Simulation summary

## alpha-HgS, Ge atom occupying a S lattice site (Ge_S), 1/12 substitution
HSE06+D3(BJ) results
computed energy gap between occupied and unoccupied states: 0.850 eV

## Li4SSe [P4/mmm], N atom occupying a S lattice site (N_S), 1/4 substitution
HSE results
computed energy gap between occupied and unoccupied states: 1.551 eV
total magnetic moment per cell: 1 μ_B
largest on-site spin moment: 0.555 μ_B

## In6Se5S [P3m1], Zn atom occupying an In lattice site (Zn_In) (site 2 of 6), 1/18 substitution
LDA results
computed energy gap between occupied and unoccupied states: 0.000 eV

## Pb2Sn4Se5Te [P3m1], In substituting for Sn (site 2 of 4), 1 in 12
r²SCAN results
remark: doubtful: the moment doesn't fit the electron count, so bands are partly filled on this k-mesh
computed energy gap between occupied and unoccupied states: 0.000 eV

## Si8Ge5Sn3 [P3m1]
rev-vdW-DF2 results
computed energy gap between occupied and unoccupied states: 0.000 eV

## Al5NAs4 [Cm], neutral As on the Al site (As_Al) (site 2 of 5), cell size N_atoms = 50
MS1 results
remark: doubtful
computed energy gap between occupied and unoccupied states: 0.191 eV

## Nb3Al2C [P4132], P atom occupying a C lattice site (P_C), 1/4 substitution
rSCAN results
computed energy gap between occupied and unoccupied states: 0.000 eV

## Ga6NPAs4 [Cm]
r²SCAN results
computed energy gap between occupied and unoccupied states: 0.000 eV

## SnGe4SiN8 [F-43m], neutral Ge on the N site (Ge_N) (next to 3 Ge and 1 Si), cell size N_atoms = 28
GGA-PBEsol results
computed energy gap between occupied and unoccupied states: 0.000 eV

## HgPbO3 [R-3], neutral H interstitial (H_i), cell size N_atoms = 40
GGA-PBEsol results
computed energy gap between occupied and unoccupied states: 0.000 eV

## In6GaNAs6 [P1]
GGA-PBEsol results
computed energy gap between occupied and unoccupied states: 0.000 eV

## Hf3SnO8 [P2], vanadium atom occupying a Hf lattice site (site 1 of 3), 1/6 substitution
DD-RSH-CAM results
computed energy gap between occupied and unoccupied states: 5.425 eV
total magnetic moment per cell: 1 μ_B
largest on-site spin moment: 0.880 μ_B